Relaxed structures from a DFT study of Al substituting for Hf at the (-111) twin boundary in monoclinic HfO2

They can include metastable forms and reference structures, such as a clean host or a free molecule. Learned potentials proposed many of the starting structures, and made any amorphous part.

A periodic cell (AlHf119O240, charge -1), relaxed in r2SCAN:
360
Lattice="10.2331 -6.5272 0 9.9524 6.5272 0 3.0351 1.2752 31.4417" pbc="T T T"
O 1.676 0.693 0.039
O 8.405 0.693 0.039
O 15.133 0.693 0.04
O 10.048 -2.743 0.264
O 6.545 3.784 0.264
O 13.271 3.784 0.264
Hf 9.975 -4.955 0.523
O 6.297 -0.589 0.472
O 13.026 -0.589 0.474
Hf 6.47 1.572 0.523
Hf 13.197 1.572 0.524
O 9.52 5.939 0.473
Hf 8.305 -1.395 0.736
Hf 15.033 -1.395 0.737
Hf 11.528 5.132 0.736
Hf 5.092 -2.084 1.142
Hf 11.821 -2.084 1.144
Hf 8.315 4.444 1.146
O 7.013 -2.954 1.229
O 13.742 -2.954 1.23
Hf 3.293 1.531 1.25
O 10.236 3.573 1.229
Hf 10.021 1.531 1.252
Hf 16.749 1.531 1.25
O 3.507 -0.629 1.582
O 10.236 -0.63 1.583
O 16.964 -0.63 1.585
O 11.542 -4.104 1.83
O 8.038 2.424 1.831
O 14.766 2.424 1.83
O 8.76 -4.911 2.147
O 5.256 1.616 2.146
O 11.984 1.618 2.148
O 8.032 -0.948 2.792
O 14.76 -0.949 2.795
O 11.255 5.577 2.793
O 5.254 -1.78 3.178
O 11.983 -1.781 3.179
O 8.478 4.748 3.181
O 3.06 1.323 3.418
O 9.788 1.323 3.42
O 16.517 1.322 3.419
Hf 3.239 -0.865 3.711
Hf 9.969 -0.865 3.711
Hf 16.695 -0.865 3.715
O 9.812 -2.905 3.83
O 6.308 3.623 3.829
O 13.036 3.622 3.831
Hf 11.761 -3.822 3.986
Hf 8.258 2.706 3.988
Hf 14.984 2.705 3.984
Hf 8.519 -4.467 4.154
Hf 5.014 2.063 4.155
Hf 11.741 2.062 4.159
O 10.465 -5.352 4.316
O 6.961 1.176 4.316
O 13.689 1.175 4.316
Hf 6.775 -0.856 4.408
Hf 13.502 -0.856 4.411
Hf 9.998 5.669 4.413
O 7.008 -3.048 4.714
O 13.736 -3.047 4.716
O 10.232 3.479 4.72
O 4.784 0.036 4.908
O 11.513 0.035 4.91
O 18.239 0.037 4.914
O 8.698 -0.748 5.297
O 15.425 -0.746 5.303
O 11.922 5.781 5.297
O 11.557 -3.372 5.969
O 8.052 3.158 5.969
O 14.782 3.155 5.969
O 8.753 -4.191 6.338
O 5.251 2.338 6.334
O 11.984 2.33 6.341
O 6.53 -1.079 6.552
O 13.257 -1.083 6.556
O 9.752 5.45 6.555
Hf 6.767 -3.276 6.867
Hf 13.5 -3.274 6.871
Hf 9.983 3.254 6.883
O 3.074 1.218 6.974
O 9.806 1.216 6.984
O 16.532 1.217 6.992
Hf 5.021 0.329 7.118
Hf 11.752 0.325 7.125
Hf 18.474 0.327 7.13
Hf 1.775 -0.333 7.311
Hf 8.506 -0.336 7.311
Hf 15.233 -0.345 7.32
O 3.727 -1.227 7.423
O 10.45 -1.232 7.42
O 17.178 -1.228 7.419
Hf 10.261 -3.263 7.555
Hf 6.759 3.27 7.564
Hf 13.488 3.264 7.559
O 10.491 -5.454 7.864
O 7.002 1.077 7.856
O 13.738 1.068 7.868
O 8.275 -2.352 8.071
O 15.005 -2.355 8.076
O 11.512 4.182 8.058
O 12.199 -3.172 8.441
O 8.69 3.372 8.443
O 15.43 3.37 8.439
O 11.563 0.712 9.115
O 18.27 0.707 9.135
O 4.829 0.756 9.106
O 8.743 -0.052 9.491
O 15.491 -0.077 9.514
O 2.017 -0.038 9.484
O 10.017 -3.492 9.691
O 13.259 3.034 9.696
O 6.519 3.06 9.698
Hf 13.477 0.833 10.022
Hf 20.197 0.842 10.016
Hf 6.763 0.856 10.006
O 6.564 -1.182 10.096
O 13.297 -1.195 10.092
O 9.798 5.346 10.074
Hf 8.5 -2.083 10.272
Hf 15.252 -2.08 10.315
Hf 11.737 4.452 10.263
Hf 11.992 -2.713 10.44
Hf 15.226 3.804 10.442
O 10.474 2.877 10.499
Hf 8.479 3.837 10.484
O 13.938 -3.63 10.595
O 17.167 2.876 10.59
Hf 3.548 0.857 10.707
Hf 10.269 0.869 10.716
Hf 17.004 0.811 10.76
O 10.452 -1.339 10.993
O 13.715 5.209 10.973
O 17.185 -1.356 11.146
O 11.763 -4.764 11.236
O 8.265 1.777 11.226
O 15.002 1.755 11.247
O 12.221 0.933 11.616
O 18.935 0.946 11.63
O 5.501 0.993 11.596
O 11.533 4.951 12.237
O 8.254 -1.616 12.26
O 14.958 -1.592 12.28
O 8.98 4.009 12.467
O 12.19 -2.44 12.574
O 15.433 4.096 12.583
O 3.307 0.644 12.82
O 10.017 0.637 12.82
O 16.697 0.537 12.879
O 9.991 -3.592 13.194
Hf 10.209 -1.547 13.157
Al 16.646 -1.441 13.158
O 13.224 2.956 13.168
O 6.555 3.149 13.189
Hf 13.465 5.011 13.161
Hf 11.902 -4.454 13.283
Hf 15.14 2.066 13.293
Hf 8.412 2.186 13.29
Hf 5.263 1.49 13.626
Hf 18.633 1.294 13.682
Hf 11.932 1.389 13.671
Hf 10.262 4.922 13.839
Hf 7.031 -1.557 13.877
Hf 13.747 -1.588 13.897
O 7.192 0.634 13.861
O 20.659 0.552 13.932
O 13.917 0.59 13.957
O 13.694 -3.781 14.141
O 16.932 2.723 14.119
O 10.213 2.71 14.195
O 18.531 -0.815 14.284
O 5.122 -0.675 14.368
O 11.818 -0.716 14.377
O 8.932 -1.282 14.723
O 15.649 -1.308 14.695
O 12.194 5.198 14.723
O 5.362 2.225 15.529
O 12.102 2.209 15.543
O 18.82 2.218 15.517
O 11.623 -3.324 15.746
O 14.849 3.214 15.731
O 8.134 3.172 15.752
O 6.991 -1.952 16.063
O 13.717 -1.958 16.081
O 10.217 4.565 16.06
O 3.57 0.344 16.221
O 10.311 0.339 16.24
O 17.044 0.352 16.154
Hf 13.649 -4.114 16.346
Hf 16.882 2.424 16.332
Hf 18.486 -1.171 16.433
Hf 10.152 2.415 16.361
Hf 5.035 -1.14 16.501
Hf 11.773 -1.145 16.528
Hf 8.475 -0.56 16.734
Hf 15.212 -0.562 16.673
Hf 11.683 5.959 16.709
O 6.484 0.304 16.916
O 13.215 0.301 16.935
O 19.926 0.292 16.889
Hf 10.182 -4.169 17
Hf 6.688 2.364 17.009
Hf 13.424 2.368 17.008
O 9.911 -1.98 17.313
O 16.642 -1.969 17.281
O 13.138 4.551 17.309
O 15.344 1.477 17.539
O 12.092 -5.052 17.554
O 8.6 1.471 17.571
O 18.107 2.511 17.943
O 4.647 2.513 17.95
O 11.388 2.522 17.962
O 12.111 -1.721 18.501
O 8.603 4.801 18.468
O 15.337 4.817 18.489
O 8.18 -0.873 18.879
O 14.916 -0.874 18.865
O 11.402 5.657 18.865
O 10.376 -3.953 19.173
O 6.871 2.577 19.169
O 13.614 2.574 19.174
Hf 10.155 -1.768 19.444
Hf 16.886 -1.761 19.418
Hf 13.376 4.763 19.434
O 3.629 0.282 19.511
O 10.36 0.281 19.514
O 17.093 0.284 19.503
Hf 11.894 -5.367 19.681
Hf 8.39 1.162 19.69
Hf 15.123 1.153 19.673
Hf 4.898 1.847 19.878
Hf 11.631 1.844 19.879
Hf 18.356 1.846 19.873
O 13.172 -3.818 20.089
Hf 6.654 -1.783 20.095
Hf 13.395 -1.779 20.094
O 9.668 2.707 20.094
O 16.399 2.708 20.081
Hf 9.871 4.745 20.074
O 6.421 0.406 20.422
O 13.152 0.401 20.418
O 19.878 0.402 20.416
O 8.64 -2.665 20.658
O 15.371 -2.664 20.653
O 11.864 3.863 20.652
O 11.451 -1.84 21.015
O 7.94 4.69 21.001
O 14.672 4.687 21.01
O 8.606 0.68 21.684
O 15.336 0.687 21.675
O 11.829 7.212 21.679
O 4.677 1.54 22.058
O 11.407 1.539 22.057
O 18.134 1.539 22.054
O 6.895 -1.564 22.266
O 13.628 -1.563 22.265
O 10.117 4.963 22.258
Hf 6.661 0.624 22.567
Hf 13.391 0.625 22.564
Hf 20.118 0.622 22.562
O 10.36 -3.862 22.66
O 6.857 2.666 22.655
O 13.583 2.666 22.658
Hf 8.405 -2.969 22.831
Hf 15.134 -2.968 22.828
Hf 11.625 3.561 22.825
Hf 11.657 -2.316 22.995
Hf 8.153 4.213 22.987
Hf 14.879 4.211 22.994
O 9.703 -1.425 23.184
O 16.433 -1.424 23.178
O 12.926 5.104 23.18
Hf 3.165 0.618 23.262
Hf 9.896 0.618 23.264
Hf 16.624 0.618 23.259
O 13.166 -3.719 23.572
O 9.661 2.808 23.569
O 16.39 2.807 23.571
O 5.152 -0.3 23.784
O 11.883 -0.3 23.784
O 18.611 -0.3 23.782
O 7.95 0.561 24.161
O 14.68 0.559 24.157
O 21.406 0.558 24.158
O 15.341 -3.441 24.824
O 11.835 3.087 24.823
O 18.564 3.085 24.827
O 11.424 -2.621 25.187
O 7.919 3.906 25.182
O 14.647 3.906 25.184
O 3.407 0.841 25.416
O 10.137 0.84 25.417
O 16.865 0.84 25.415
Hf 13.404 -3.503 25.733
Hf 9.898 3.025 25.73
Hf 16.627 3.024 25.733
O 6.889 -1.466 25.756
O 13.618 -1.466 25.755
O 10.113 5.061 25.756
Hf 18.386 -0.601 25.949
Hf 11.658 -0.6 25.95
Hf 14.881 5.927 25.951
Hf 8.167 0.084 26.145
Hf 14.896 0.084 26.143
Hf 11.39 6.611 26.143
O 6.197 0.961 26.331
O 12.927 0.961 26.328
O 19.655 0.961 26.33
Hf 9.906 -3.518 26.391
Hf 6.403 3.009 26.39
Hf 13.129 3.009 26.389
O 9.684 -1.33 26.666
O 16.413 -1.33 26.665
O 12.908 5.198 26.666
O 11.882 -4.415 26.968
O 8.377 2.113 26.967
O 15.106 2.112 26.967
O 14.677 -3.566 27.345
O 11.172 2.96 27.344
O 17.9 2.961 27.346
O 11.906 -1.261 27.892
O 18.634 -1.261 27.892
O 15.13 5.266 27.892
O 7.957 -0.231 28.287
O 14.686 -0.231 28.286
O 11.182 6.296 28.287
O 10.151 -3.306 28.525
O 6.647 3.221 28.524
O 13.376 3.22 28.523
Hf 9.873 -1.12 28.827
Hf 16.602 -1.12 28.826
Hf 13.097 5.406 28.826
O 3.347 0.947 28.919
O 10.075 0.947 28.919
O 16.804 0.947 28.92
Hf 8.087 1.809 29.11
Hf 14.815 1.809 29.109
Hf 21.544 1.809 29.11
Hf 4.786 2.402 29.321
Hf 11.514 2.403 29.321
Hf 18.242 2.402 29.322
Hf 13.137 -1.164 29.488
Hf 9.632 5.363 29.488
Hf 16.36 5.363 29.489
O 6.256 0.909 29.64
O 12.985 0.909 29.639
O 19.713 0.909 29.639
O 13.063 -3.322 29.773
O 9.558 3.206 29.772
O 16.286 3.206 29.773
O 8.435 -1.975 30.079
O 15.164 -1.975 30.078
O 11.659 4.549 30.075
O 11.19 -0.962 30.315
O 17.918 -0.962 30.316
O 14.413 5.565 30.315
O 7.596 2.592 31.122
O 14.324 2.592 31.123
O 21.053 2.592 31.122

A periodic cell (AlHf119O240, charge -1), relaxed in r2SCAN:
360
Lattice="10.2331 -6.5272 0 9.9524 6.5272 0 3.0351 1.2752 31.4417" pbc="T T T"
O 1.639 0.701 0.055
O 8.367 0.701 0.055
O 15.096 0.702 0.055
O 10.014 -2.735 0.278
O 6.51 3.792 0.278
O 13.24 3.793 0.278
Hf 9.936 -4.946 0.537
O 6.256 -0.58 0.486
O 12.986 -0.58 0.484
Hf 6.431 1.581 0.537
Hf 13.161 1.582 0.536
O 9.482 5.947 0.486
Hf 8.264 -1.387 0.747
Hf 14.994 -1.386 0.747
Hf 11.489 5.141 0.749
O 6.971 -2.945 1.244
O 13.701 -2.945 1.244
Hf 5.052 -2.073 1.164
Hf 11.781 -2.074 1.16
O 10.197 3.582 1.245
Hf 8.276 4.454 1.16
Hf 3.254 1.539 1.264
Hf 9.982 1.539 1.263
Hf 16.711 1.54 1.264
O 3.463 -0.622 1.602
O 10.191 -0.622 1.599
O 16.921 -0.622 1.6
O 11.501 -4.095 1.848
O 7.996 2.433 1.846
O 14.725 2.433 1.85
O 8.719 -4.904 2.164
O 5.214 1.622 2.164
O 11.943 1.622 2.163
O 7.983 -0.941 2.81
O 14.713 -0.939 2.808
O 11.208 5.588 2.812
O 5.206 -1.771 3.199
O 11.935 -1.773 3.195
O 8.43 4.755 3.196
O 3.014 1.329 3.435
O 9.742 1.33 3.433
O 16.471 1.33 3.435
Hf 3.188 -0.857 3.731
Hf 9.916 -0.859 3.726
Hf 16.648 -0.858 3.727
O 9.763 -2.898 3.845
O 6.258 3.628 3.842
O 12.987 3.629 3.845
Hf 11.712 -3.816 3.999
Hf 8.207 2.711 3.997
Hf 14.937 2.711 4.002
Hf 8.468 -4.459 4.172
Hf 4.964 2.068 4.171
Hf 11.693 2.069 4.167
O 10.416 -5.344 4.336
O 6.911 1.182 4.335
O 13.641 1.182 4.337
Hf 13.455 -0.851 4.422
Hf 6.724 -0.849 4.428
Hf 9.949 5.679 4.427
O 6.954 -3.042 4.736
O 13.682 -3.042 4.734
O 10.179 3.486 4.731
O 4.732 0.043 4.933
O 11.461 0.043 4.925
O 18.19 0.043 4.928
O 8.644 -0.745 5.315
O 15.375 -0.748 5.314
O 11.87 5.784 5.32
O 11.5 -3.364 5.987
O 7.995 3.166 5.982
O 14.724 3.168 5.989
O 8.699 -4.183 6.356
O 5.192 2.342 6.354
O 11.923 2.343 6.352
O 6.473 -1.074 6.574
O 13.202 -1.074 6.568
O 9.697 5.454 6.572
Hf 6.707 -3.269 6.891
Hf 13.434 -3.27 6.887
Hf 9.935 3.258 6.881
O 3.016 1.222 7.002
O 9.742 1.223 6.99
O 16.471 1.223 6.988
Hf 4.959 0.333 7.147
Hf 11.692 0.332 7.129
Hf 18.419 0.334 7.144
Hf 1.716 -0.332 7.335
Hf 8.443 -0.329 7.329
Hf 15.173 -0.329 7.325
O 3.666 -1.223 7.45
O 10.391 -1.222 7.44
O 17.122 -1.223 7.447
Hf 10.203 -3.255 7.576
Hf 6.699 3.269 7.57
Hf 13.428 3.269 7.577
O 10.444 -5.449 7.883
O 6.93 1.077 7.883
O 13.668 1.079 7.878
O 8.217 -2.346 8.091
O 14.946 -2.346 8.082
O 11.443 4.179 8.086
O 12.14 -3.157 8.462
O 8.637 3.364 8.451
O 15.366 3.363 8.469
O 4.753 0.746 9.148
O 11.492 0.749 9.118
O 18.208 0.764 9.127
O 8.676 -0.051 9.504
O 15.408 -0.051 9.504
O 1.958 -0.048 9.519
O 9.96 -3.484 9.715
O 6.46 3.048 9.712
O 13.182 3.051 9.715
Hf 6.666 0.842 10.041
Hf 13.423 0.852 10.042
Hf 20.151 0.861 10.04
O 6.494 -1.185 10.121
O 13.229 -1.183 10.127
O 9.728 5.35 10.1
Hf 8.443 -2.065 10.291
Hf 15.174 -2.069 10.28
Hf 11.673 4.46 10.294
Hf 8.43 3.824 10.448
Hf 11.931 -2.734 10.475
Hf 15.147 3.798 10.48
O 13.886 -3.63 10.587
O 10.373 2.898 10.586
O 17.108 2.906 10.612
Hf 10.222 0.856 10.71
Hf 16.921 0.871 10.734
Hf 3.473 0.869 10.77
O 10.403 -1.332 11.012
O 17.131 -1.318 11.012
O 13.629 5.207 11.029
O 8.209 1.764 11.235
O 14.931 1.775 11.247
O 11.712 -4.76 11.264
O 18.859 0.931 11.611
O 12.134 0.953 11.613
O 5.429 0.961 11.664
O 8.198 -1.575 12.274
O 14.951 -1.637 12.269
O 11.433 4.888 12.283
O 12.15 -2.449 12.605
O 8.658 4.091 12.57
O 15.359 4.099 12.626
O 9.962 0.619 12.842
O 3.224 0.629 12.892
O 16.674 0.631 12.872
O 9.935 -3.579 13.156
Hf 10.153 -1.549 13.183
Hf 16.896 -1.529 13.177
O 6.482 2.96 13.23
O 13.148 2.957 13.179
Hf 13.393 5.003 13.197
Hf 8.376 2.052 13.266
Hf 11.874 -4.43 13.428
Hf 15.088 2.1 13.421
Hf 18.624 1.378 13.648
Hf 5.187 1.421 13.748
Hf 11.879 1.389 13.686
O 13.819 0.535 13.828
O 20.576 0.531 13.847
Hf 6.978 -1.581 13.907
Hf 13.708 -1.573 13.873
Hf 10.201 4.941 13.9
O 7.182 0.583 13.979
O 13.769 -3.75 14.113
O 16.99 2.793 14.098
O 10.079 2.735 14.203
O 11.769 -0.759 14.404
O 18.494 -0.762 14.407
O 5.065 -0.71 14.453
O 15.603 -1.283 14.748
O 12.108 5.225 14.75
O 8.874 -1.359 14.76
O 11.606 -3.715 15.486
O 12.061 2.232 15.535
O 18.795 2.173 15.535
O 14.857 2.681 15.452
O 5.378 2.273 15.607
O 6.834 -1.905 16.123
O 13.592 -1.919 16.071
O 10.277 0.379 16.089
O 8.022 3.171 16.095
O 10.171 4.568 16.093
O 3.517 0.416 16.174
Hf 13.652 -4.061 16.335
O 17.003 0.332 16.253
Hf 16.879 2.396 16.324
Hf 10.074 2.435 16.423
Hf 18.444 -1.222 16.56
Hf 11.766 -0.97 16.563
Hf 5.13 -0.797 16.656
Hf 8.47 -0.502 16.745
Hf 15.182 -0.532 16.744
Hf 11.673 5.98 16.732
O 19.946 0.298 16.923
Hf 10.188 -4.194 16.994
O 13.187 0.372 17.014
O 6.537 0.548 17.042
Hf 13.419 2.427 16.979
Al 6.479 2.514 17.044
O 16.55 -1.973 17.32
O 9.962 -1.945 17.263
O 13.232 4.586 17.255
O 12.104 -5.006 17.599
O 15.333 1.539 17.607
O 8.816 1.355 17.666
O 18.112 2.519 17.945
O 4.624 2.555 17.953
O 11.399 2.551 17.962
O 12.114 -1.709 18.498
O 8.588 4.877 18.532
O 15.352 4.887 18.525
O 8.187 -0.9 18.868
O 14.89 -0.838 18.895
O 11.419 5.648 18.859
O 6.876 2.599 19.013
O 10.369 -3.941 19.17
O 13.603 2.615 19.18
Hf 10.157 -1.763 19.441
Hf 16.869 -1.765 19.436
Hf 13.382 4.766 19.44
O 3.639 0.301 19.47
O 17.073 0.297 19.532
O 10.388 0.27 19.563
Hf 8.371 1.196 19.637
Hf 11.901 -5.342 19.69
Hf 15.108 1.19 19.701
Hf 4.915 1.864 19.84
Hf 11.62 1.861 19.887
Hf 18.348 1.855 19.878
O 13.177 -3.808 20.11
Hf 6.673 -1.762 20.123
Hf 13.384 -1.772 20.106
O 9.663 2.728 20.09
O 16.398 2.738 20.101
Hf 9.877 4.762 20.118
O 6.43 0.446 20.41
O 13.146 0.428 20.436
O 19.881 0.418 20.428
O 8.646 -2.657 20.675
O 15.383 -2.669 20.655
O 11.859 3.886 20.674
O 11.449 -1.849 21.018
O 7.934 4.674 21.02
O 14.663 4.716 21.023
O 8.597 0.702 21.683
O 15.327 0.712 21.701
O 11.831 7.212 21.688
O 4.674 1.548 22.057
O 11.399 1.562 22.073
O 18.129 1.55 22.067
O 13.626 -1.551 22.268
O 6.892 -1.546 22.273
O 10.109 4.979 22.277
Hf 6.659 0.645 22.564
Hf 13.38 0.642 22.577
Hf 20.113 0.638 22.575
O 10.354 -3.851 22.677
O 6.845 2.681 22.679
O 13.576 2.683 22.674
Hf 8.4 -2.959 22.841
Hf 15.125 -2.964 22.836
Hf 11.619 3.574 22.844
Hf 11.65 -2.302 23.003
Hf 8.141 4.227 23.006
Hf 14.871 4.229 23.006
O 9.696 -1.413 23.19
O 16.42 -1.41 23.187
O 12.919 5.116 23.201
Hf 3.165 0.632 23.268
Hf 9.876 0.632 23.256
Hf 16.614 0.632 23.274
O 13.156 -3.708 23.579
O 9.648 2.824 23.583
O 16.38 2.825 23.582
O 5.147 -0.286 23.795
O 11.874 -0.29 23.791
O 18.601 -0.287 23.796
O 7.937 0.572 24.167
O 14.666 0.573 24.174
O 21.398 0.571 24.169
O 15.324 -3.425 24.837
O 11.82 3.099 24.84
O 18.55 3.098 24.839
O 11.408 -2.611 25.197
O 7.901 3.918 25.2
O 14.632 3.917 25.198
O 3.395 0.853 25.428
O 10.121 0.852 25.425
O 16.851 0.853 25.43
Hf 13.386 -3.492 25.742
Hf 9.881 3.033 25.742
Hf 16.61 3.035 25.744
O 6.872 -1.455 25.769
O 13.599 -1.455 25.77
O 10.095 5.072 25.769
Hf 11.638 -0.588 25.957
Hf 18.369 -0.589 25.963
Hf 14.865 5.939 25.96
Hf 8.15 0.097 26.15
Hf 14.876 0.096 26.155
Hf 11.374 6.622 26.151
O 6.181 0.973 26.34
O 12.907 0.973 26.342
O 19.638 0.972 26.341
Hf 9.89 -3.507 26.403
Hf 6.384 3.021 26.402
Hf 13.113 3.021 26.404
O 9.663 -1.319 26.676
O 16.391 -1.318 26.679
O 12.888 5.209 26.678
O 11.864 -4.405 26.98
O 8.358 2.123 26.98
O 15.086 2.124 26.982
O 14.655 -3.557 27.358
O 11.151 2.97 27.359
O 17.88 2.969 27.358
O 11.881 -1.248 27.904
O 18.61 -1.249 27.906
O 15.106 5.278 27.905
O 7.932 -0.221 28.298
O 14.66 -0.221 28.301
O 11.156 6.306 28.299
O 10.129 -3.296 28.536
O 6.623 3.231 28.537
O 13.352 3.231 28.538
Hf 9.845 -1.111 28.835
Hf 16.573 -1.111 28.838
Hf 13.07 5.416 28.837
O 3.321 0.957 28.933
O 10.048 0.957 28.933
O 16.777 0.957 28.933
Hf 8.06 1.817 29.12
Hf 14.788 1.818 29.121
Hf 21.517 1.817 29.12
Hf 4.758 2.413 29.334
Hf 11.486 2.413 29.333
Hf 18.215 2.413 29.333
Hf 13.108 -1.154 29.5
Hf 9.605 5.373 29.501
Hf 16.334 5.374 29.5
O 6.229 0.919 29.653
O 12.956 0.919 29.654
O 19.686 0.919 29.654
O 13.031 -3.313 29.788
O 9.526 3.214 29.788
O 16.255 3.214 29.789
O 8.405 -1.972 30.083
O 15.133 -1.97 30.087
O 11.63 4.558 30.088
O 11.158 -0.953 30.329
O 17.887 -0.953 30.329
O 14.383 5.575 30.33
O 7.559 2.604 31.138
O 14.288 2.604 31.138
O 21.017 2.604 31.138
